1. ordered GaTe0.5S0.5 (space group No. 186), at 3 GPa: rVV10 calculated energy band gap 0.31 eV